Calculated properties

Crystal  Symmetry  Case  Theory  Remark  Result  observed
Li2GeVO5  #129  -  r²SCAN+U and HSE06  -  highest infrared-active longitudinal optical mode frequency 994 cm⁻¹  -
Ge8Se7S  P-1  -  r²SCAN with spin–orbit coupling  The undoped crystal's own electrons and holes change the coefficient by 10 μV/K or more up to 10¹⁸ per cm³ at 900 K, and the second set's often at heavier doping and lower temperature too. Those values hang on the gap, and on giving electrons and holes the same relaxation time. r2SCAN usually makes a gap too narrow. HSE06 gives these bands a gap of 1.39 eV  intrinsic conductivity per unit relaxation time (σ/τ) along the best-conducting principal axis at T = 600 K 0.00054 ×10¹⁸ per Ω m s; intrinsic conductivity per unit relaxation time (σ/τ) along the best-conducting principal axis at T = 900 K 0.030 ×10¹⁸ per Ω m s; σ2/τ (undoped, 600 K) 0.00017 ×10¹⁸ per Ω m s; σ2/τ (undoped, 900 K) 0.013 ×10¹⁸ per Ω m s; σ3/τ (undoped, 600 K) 0.00012 ×10¹⁸ per Ω m s; σ3/τ (undoped, 900 K) 0.0088 ×10¹⁸ per Ω m s  -
ZnP4  #92  -  DFT-r2SCAN  -  nearest-neighbour spacing d(P–P) 2.18 Å; dNN(Zn–P) 2.53 Å  -
Cu2GaAlTe4  I-4  holes  HSE06 with spin–orbit coupling  -  Seebeck coefficient α for a doping density of 1e+18/cm³ at 900 K 605 uV/K; Seebeck coefficient α for a doping density of 1e+19/cm³ at 900 K 408 uV/K; Seebeck coefficient α for a doping density of 1e+20/cm³ at 900 K 222 uV/K; Seebeck coefficient α for a doping density of 1e+21/cm³ at 900 K 90 uV/K  -
Sr8CaP6  #148  electron transport  HSE06 with spin–orbit coupling  -  maximum PF/τ at 300 K 5.4 ×10¹⁰ W/(m K² s); maximum PF/τ at 600 K 14 ×10¹⁰ W/(m K² s); maximum PF/τ at 900 K 24 ×10¹⁰ W/(m K² s)  -
Bi3AsSe3  #11  mobile holes (h⁺)  r²SCAN with spin–orbit coupling  The undoped crystal's own electrons and holes change the coefficient by 10 μV/K or more up to 10¹⁹ per cm³ at 300 K, up to 10²⁰ at 600 K and up to 10²⁰ at 900 K, and the second set's often at heavier doping and lower temperature too. Those values, of which some even have their sign reversed, hang on the gap, and on giving electrons and holes the same relaxation time. r2SCAN usually makes a gap too narrow. HSE06 gives these bands a gap of 0.04 eV  Seebeck coefficient α for a doping density of 1e+18/cm³ at 900 K -60 uV/K; Seebeck coefficient α for a doping density of 1e+19/cm³ at 900 K -45 uV/K; Seebeck coefficient α for a doping density of 1e+20/cm³ at 900 K 84 uV/K; Seebeck coefficient α for a doping density of 1e+21/cm³ at 900 K 120 uV/K  -
Ba3VS5  #62  for T = 300 K  r²SCAN+rVV10  -  a-axis lattice thermal conductivity of a single 100 nm grain 0.67 W/m·K; intragrain lattice thermal conductivity along b for a grain size of 100 nm 0.77 W/m·K; lattice thermal conductivity κL of an individual 100 nm crystallite along the c axis 0.79 W/m·K  -
Mg2InSbO6  #146  -  DFT-r2SCAN  signs depend on the cell's orientation  ionic contribution to the Pockels coefficient r13 -2.14 pm/V; ionic contribution to the Pockels coefficient r22 -0.02 pm/V; ionic contribution to the Pockels coefficient r11 -0.13 pm/V; ionic contribution to the Pockels coefficient r41 0.17 pm/V; ionic contribution to the Pockels coefficient r51 0.03 pm/V; ionic contribution to the Pockels coefficient r33 -0.93 pm/V  -
LiAsF6  #148  mobile holes (h⁺)  HSE06 with spin–orbit coupling  The holes are so heavy that they may hop rather than move in bands, which the calculation assumes  Seebeck coefficient α for a doping density of 1e+18/cm³ at 300 K 909 uV/K; Seebeck coefficient α for a doping density of 1e+19/cm³ at 300 K 710 uV/K; Seebeck coefficient α for a doping density of 1e+20/cm³ at 300 K 512 uV/K; Seebeck coefficient α for a doping density of 1e+21/cm³ at 300 K 312 uV/K  -
B2 NiAl  Pm-3m  -  DFT-r2SCAN  -  unscreened plasma energy ħω_pl 7.3 eV; root-mean-square Fermi velocity 0.78 ×10⁶ m/s; ħω_ln 20 meV; Allen–Dynes root-mean-square phonon frequency ω2 24 meV; Eliashberg function moment 2∫ω α²F(ω) dω 160 meV²; phonon energy at which the cumulative electron-phonon coupling λ(ω) reaches half its total 19 meV  -
MgCuAs  #129  -  r²SCAN with spin–orbit coupling  The undoped crystal's own electrons and holes change the coefficient by 10 μV/K or more up to 10¹⁹ per cm³ at 300 K, up to 10²⁰ at 600 K and up to 10²⁰ at 900 K, and the second set's often at heavier doping and lower temperature too. Those values hang on the gap, and on giving electrons and holes the same relaxation time. r2SCAN usually makes a gap too narrow. HSE06 gives these bands a gap of 0.16 eV  300 K intrinsic carrier concentration 2.5e+18 per cm³; 600 K intrinsic carrier concentration 1.9e+19 per cm³; 900 K intrinsic carrier concentration 4.9e+19 per cm³  -
Co  #213  -  DFT-PBEsol  -  room-temperature resistivity 4.7 micro-ohm cm  Co (P63/mmc): resistivity = 6.25 μΩ cm (300 K)
Pr2Te4O11  #15  -  DFT-r2SCAN  -  average on-site harmonic force constant for praseodymium 207 N/m; average on-site harmonic force constant for tellurium 474 N/m; average on-site harmonic force constant for oxygen 199 N/m  -
Ba2GeO4  #14  -  DFT-r2SCAN  -  pressure coefficient of the highest-frequency mode 7.1 cm-1/GPa; mode Grüneisen parameter of the highest-frequency phonon 0.63; lowest Grüneisen parameter among modes from 50 cm-1 upward -0.8; K 68 GPa  -
α-Mg2V2O7  P21/c  -  DFT-r2SCAN  -  √⟨u²⟩ per Cartesian component for Mg at 0 K 0.051 Å; √⟨u²⟩ per Cartesian component for V at 0 K 0.038 Å; √⟨u²⟩ per Cartesian component for O at 0 K 0.058 Å  -
RbNdTe2  #166  -  r²SCAN with spin–orbit coupling  -  900 K intrinsic carrier concentration 3.2e+16 per cm³  -
BaBiSe2F  #129  -  r²SCAN with spin–orbit coupling  The undoped crystal's own electrons and holes change the coefficient by 10 μV/K or more up to 10¹⁹ per cm³ at 600 K and up to 10²⁰ at 900 K, and the second set's often at heavier doping and lower temperature too. Those values, of which some even have their sign reversed, hang on the gap, and on giving electrons and holes the same relaxation time. r2SCAN usually makes a gap too narrow. HSE06 gives these bands a gap of 0.54 eV  300 K intrinsic carrier concentration 1.8e+16 per cm³; 600 K intrinsic carrier concentration 2.7e+18 per cm³; 900 K intrinsic carrier concentration 1.9e+19 per cm³  -
Sr2TeS  #166  electron transport  HSE06 with spin–orbit coupling  -  Seebeck coefficient α for a doping density of 1e+18/cm³ at 600 K -576 uV/K; Seebeck coefficient α for a doping density of 1e+19/cm³ at 600 K -379 uV/K; Seebeck coefficient α for a doping density of 1e+20/cm³ at 600 K -191 uV/K; Seebeck coefficient α for a doping density of 1e+21/cm³ at 600 K -58 uV/K  -
Tl3VO4  #44  electron transport  HSE06 with spin–orbit coupling  -  Seebeck coefficient α for a doping density of 1e+18/cm³ at 900 K -763 uV/K; Seebeck coefficient α for a doping density of 1e+19/cm³ at 900 K -565 uV/K; Seebeck coefficient α for a doping density of 1e+20/cm³ at 900 K -367 uV/K; Seebeck coefficient α for a doping density of 1e+21/cm³ at 900 K -175 uV/K  -
Sr2PtTiO6  #87  mobile holes (h⁺)  HSE06 with spin–orbit coupling  -  Seebeck coefficient α for a doping density of 1e+18/cm³ at 900 K 821 uV/K; Seebeck coefficient α for a doping density of 1e+19/cm³ at 900 K 623 uV/K; Seebeck coefficient α for a doping density of 1e+20/cm³ at 900 K 424 uV/K; Seebeck coefficient α for a doping density of 1e+21/cm³ at 900 K 227 uV/K  -
Ag2GeSeS2  #36  -  DFT-r2SCAN  -  powder SHG coefficient 37.6 pm/V; d_max for E(2ω) ∥ E(ω) 63.0 pm/V; Miller's delta 0.115 pm/V  -
LuAuGe  #186  mobile holes (h⁺)  r²SCAN with spin–orbit coupling  The undoped crystal's own electrons and holes change the coefficient by 10 μV/K or more up to 10²⁰ per cm³ at 300 K, up to 10²⁰ at 600 K and up to 10²⁰ at 900 K, and the second set's often at heavier doping and lower temperature too. Those values, of which some even have their sign reversed, hang on the overlap, and on giving electrons and holes the same relaxation time. r2SCAN can close a real gap  Seebeck coefficient α for a doping density of 1e+18/cm³ at 900 K -41 uV/K; Seebeck coefficient α for a doping density of 1e+19/cm³ at 900 K -40 uV/K; Seebeck coefficient α for a doping density of 1e+20/cm³ at 900 K -26 uV/K; Seebeck coefficient α for a doping density of 1e+21/cm³ at 900 K 48 uV/K  -
Ag3SbSe2S2  #5  -  r²SCAN+rVV10 and r²SCAN  signs depend on the cell's orientation  d14 -9.9 pC/N; d16 8.9 pC/N; d21 3.8 pC/N; d22 13.7 pC/N; d23 -11.4 pC/N; d25 -3.7 pC/N  -
ZnSiAs2  R3m  at 300 K  DFT-r2SCAN  -  phonon frequency at which cumulative κ_lat reaches 50% of the total 51 cm⁻¹; phonon frequency at which cumulative κ_lat reaches 90% of the total 127 cm⁻¹  -
Ba2MgBiAs  Cmc21  at 600 K  r²SCAN+rVV10  -  phonon thermal conductivity along the a axis 1.4 W/m·K; LTC along the b-axis 0.63 W/m·K; lattice thermal conductivity κl in the c direction 0.95 W/m·K  -
Li2VBr4  #65  -  r²SCAN+U  -  rms displacement of Li along the a axis at 298 K 0.187 Å; √⟨u_b²⟩ of Li at 298 K 0.193 Å; rms displacement of Li along c at 298 K 0.179 Å; rms displacement of V along the a axis at 298 K 0.119 Å; √⟨u_b²⟩ of V at 298 K 0.112 Å; rms displacement of V along c at 298 K 0.108 Å  -
K2SnO2  #19  -  DFT-r2SCAN  -  K phonon band center 124 cm⁻¹; Sn phonon band center 145 cm⁻¹; O phonon band center 344 cm⁻¹  -
CaScAlSiO6  #14  -  DFT-r2SCAN  -  average on-site harmonic force constant for calcium 120 N/m; average on-site harmonic force constant for scandium 292 N/m; average on-site harmonic force constant for aluminum 460 N/m; average on-site harmonic force constant for silicon 722 N/m; average on-site harmonic force constant for oxygen 286 N/m  -
Sr2MnMoO6  I4/m  -  r²SCAN+U and HSE06  -  clamped-ion dielectric permittivity ε(∞) 5.54; ionic part of the relative permittivity 30.4; RI 2.35; birefringence δ 0.288; optical reflectivity at photon energies below Eg 0.163; electronic polarizability 17.8 Å³ per formula unit  -
RbHSeO4  #1  -  DFT-r2SCAN  without LO-TO splitting  highest-frequency Γ mode without LO–TO splitting 2738 cm⁻¹  -
Ba2Sr2As2O  #139  electron transport  HSE06 with spin–orbit coupling  -  Seebeck coefficient α for a doping density of 1e+18/cm³ at 900 K -496 uV/K; Seebeck coefficient α for a doping density of 1e+19/cm³ at 900 K -303 uV/K; Seebeck coefficient α for a doping density of 1e+20/cm³ at 900 K -132 uV/K  -
β-Si3N4  P63/m  -  DFT-r2SCAN  -  rms displacement of Si along c at 298 K 0.048 Å; √⟨u_⊥c²⟩ of Si at 298 K 0.052 Å; rms displacement of N along c at 298 K 0.056 Å; √⟨u_⊥c²⟩ of N at 298 K 0.062 Å  -